When yttrium-doped Hf0.25Zr0.75O2 in the polar Pca2_1 phase, Y on 6.25% of cation sites with compensating V_O on 1.56% of O sites (stress-free, one quasi-random Zr23Hf7Y2O63 cell, single domain, axis 1 the long one and 3 along the polarization as counted from fluorite) is calculated with HSE06 (remark: not checked against measurements), the e33 is -1.20 C m⁻², the e31 is -1.59 C m⁻², the e32 is -1.56 C m⁻², the e15 is -0.25 C m⁻² and the e24 is 0.58 C m⁻². When wurtzite-type AlN with strontium substituted on 12.5% and hafnium on 12.5% of the cation sites (stress-free, one quasi-random Al36Sr6Hf6N48 cell, single domain) is calculated with PBEsol (remark: not checked against measurements), the e33 is 1.45 C m⁻², the e31 is -0.60 C m⁻², the e15 is -0.35 C m⁻² and the thin-film piezoelectric stress constant e31,f (clamped) is -1.24 C m⁻². We ran r2SCAN on Hf0.5Zr0.5O2 in the polar orthorhombic phase (space group Pca2_1, No. 29) with uncompensated V_O on 3.12% of O sites ((001) film at -2% biaxial strain, one quasi-random Hf16Zr16O62 cell, single domain, axis 1 the long one and 3 along the polarization as counted from fluorite) (remark: not checked against measurements) and found that its e33 is -1.06 C m⁻², its e31 is -0.93 C m⁻², its e32 is -1.61 C m⁻², its e15 is -0.07 C m⁻² and its e24 is 0.82 C m⁻². When wurtzite ZnO with Cd on 8.33% of the cation sites ((0001) film at -3% biaxial strain, one quasi-random Zn44Cd4O48 cell, single domain) is calculated with r2SCAN (remark: not checked against measurements), the e33 is 0.96 C m⁻², the e31 is -0.85 C m⁻², the e15 is -0.64 C m⁻² and the thin-film piezoelectric stress constant e31,f (clamped) is -1.29 C m⁻².